First-principles data

r²SCAN+rVV10//rev-vdW-DF2 run on reaction Ru(EtCp)(dmpd)* → Ru(CH3C(CH)CHC(CH2)CH3)(EtCp)* + H* on Ru(0001) precovered with 5.0 H per nm², 1.59 nm² cell, dmpd: 2,4-dimethylpentadienyl (remark: the same calculation in rev-vdW-DF2 missed its lab check on clean surfaces' barriers; the search may have missed a lower arrangement of the layer; any barrier to entering the layer is left out) finished: transition-state energy relative to the gas-phase reactant = -1.44 eV
r²SCAN+rVV10//rev-vdW-DF2 run on splitting of an adsorbed N₂ molecule into 2 N adatoms on F-precovered Mo(110), F coverage 10.7 nm⁻², surface cell area 1.12 nm² (remark: the same calculation in rev-vdW-DF2 missed its lab check on clean surfaces' barriers; the layer has a lower arrangement that the search missed; the layer rearranges into a higher form than its reference, and a lower one may exist; any barrier to entering the layer is left out) finished: transition-state energy relative to the gas-phase reactant = -0.35 eV